DFT results

Within RPBE, a Rh dopant on a Sc site (RhSc) in L12 Al₃Sc (remark: not checked against measurements) is found to have a trace of the relaxation volume tensor of -3.3 Å³, a minimum dE_f/dε over defect orientations for biaxial tensile strain in the (001) plane of 3 meV/%, a largest (most positive or least negative) strain derivative of the formation energy among defect orientations, (001) biaxial tension of 75 meV/%, a lowest slope of formation energy vs. tensile strain among defect orientations, uniaxial stress along [100] of -29 meV/% and a rate of change of the formation energy with uniaxial-stress tensile strain along [100], highest value over orientations of 31 meV/%.